Compound  Space group  System  Theory  Result
monoclinic Ag2 Cd1 Ge1 Se1 Te3  Cm  +2% [100] uniaxial strain, lateral dimensions fixed  hybrid DFT (HSE06)  theoretical minimum direct band gap 0.582 eV; strain energy per atom 2.444 meV/atom; uniaxial tensile stress (negative in compression) 1.288 GPa
tetragonal Ga3 Os1  P4$_{2}$/mnm  -  hybrid DFT (HSE06)  theoretical minimum direct band gap 1.486 eV